Compound	Symmetry	Case	lab value	Theory	Remark	Result
monoclinic PdPt2SbTe	P2_1/m	on the lattice of PdPt2AsTe	-	DFT (r2SCAN)	doubtful: the cells may differ in a second way, such as a distortion that only some of them made, so their differences needn't come from the stated change	electronic density of states near the Fermi level (within about 0.2 eV) 0.366 states/eV per atom
NaMg2AlSeS3	Cm	+1% biaxial strain in the (010) plane	-	DFT (r2SCAN)	-	total energy per atom referenced to zero strain 0.845 meV/atom; mean in-plane stress σ_∥ (positive = tensile) 0.628 GPa
21H-silicon carbide	-	+3% biaxial strain in the (0001) plane	unstrained SiC (4H): band gap 3.2 eV (approximate value)	r2SCAN+D3(BJ)	-	calculated electronic band gap 1.79 eV
orthorhombic Y3GaO6	Cmc2_1	+2% biaxial strain in the (001) plane	-	DFT (PBEsol)	-	mean atomic volume 13.4 Å³ per atom